Computed values

DFT (PBE) gives the B1 InN (001) surface (13.9 Å film) an E_vac − EF of 4.1 eV.

r²SCAN+D3(BJ) gives the cubic Si2Sr (001) surface (6.6 Å film) an E_vac − EF of 3.4 eV.

DFT (r2SCAN) gives the hexagonal NiSe (10-10) surface (P6_3/mmc, hexagonal) (9.5 Å film) an E_vac − EF of 5.2 eV.

DFT (PBEsol) predicts that the (110) face of gallium tin telluride GaSnTe2 (P4/mmm, tetragonal) (9.1 Å film) has an E_vac − EF of 4.6 eV.

rev-vdW-DF2 predicts that a nanosheet of copper tin oxide CuSnO2 (P4mm, tetragonal) (4 layers) (remark: doubtful) has an E_vac − EF of 5.4 eV.

DFT (PBEsol) gives the (10-10) face of HfRe2 intermetallic (P6_3/mmc, hexagonal) (13.6 Å film) an E_vac − EF of 4.1 eV.

DFT (PBEsol) predicts that the (010) face of iridium palladium germanide IrPdGe2 (Pmc2_1, orthorhombic) (18.6 Å film) has an E_vac − EF of 4.5 eV.

DFT (PBE) gives the (001) face of RuPt4 intermetallic (Immm, orthorhombic) (6.9 Å film) an E_vac − EF of 4.8 eV.

DFT (PBEsol) predicts that the (110) face of CuZnSn intermetallic (Fmmm, orthorhombic) (9.1 Å film) has an E_vac − EF of 4.2 eV.

AM05 gives the fcc Ni (111) surface (8.0 Å film) an E_vac − EF of 4.9 eV. Experiment gives it a work function of 5.22 eV (fcc, single crystal, (111) face, thermionic emission).

DFT-LDA predicts that a sheet of ZrSnSe3S has an E_vac − EF of 6.2 eV.

DFT (PBEsol) predicts that a thin (0001)-oriented layer of Ti (about 9 Å thick, with Ag for the outermost Ti) has an E_vac − EF of 4.0 eV.